Simulation summary

formula	space group	case	method	Mo site moment, m(Mo) [μ_B]
Ru	No. 194	Mo solute atom at the (0001) surface, unreconstructed, with the A step (close-packed, with a square microfacet), on the vicinal (01-19) surface with terraces 10.5 Å wide on average, between A and B steps in turn, one Mo per 8.1 Å of step, with Mo in place of a step-edge Ru atom	RPBE on rescaled PBEsol geometries	0.0